crystal	symmetry	system	functional	remark	quadrupole coupling eQVzz/h of ⁹¹Zr [MHz]
monoclinic ZrO2	P21/c	interstitial Zr, charge +3, spin 1/2, about C1 symmetry, nucleus: Zr with 7 O at 2.01 to 2.26 Å, 2.96 Å from the atom with the most spin	DD-PBE0 on HSE06 geometries	not checked against measurements	-32.6